DFT results

CoSi2 (Fm-3m), fluorite type, negative pressure of −2 GPa, shear on (001) toward [110], other stresses free to relax, stress and strain taken from the dilated cell | r2SCAN (remark: the structure may change to another form before the highest stress; past the first instability in r2SCAN) | shortest Co-Si distance (among the unstrained crystal's neighbours, at the highest stress): 2.19 Å | longest Co-Si distance (among the unstrained crystal's neighbours, at the highest stress): 2.68 Å | shortest Si-Si distance (among the unstrained crystal's neighbours, at the highest stress): 2.42 Å | longest Si-Si distance (among the unstrained crystal's neighbours, at the highest stress): 3.05 Å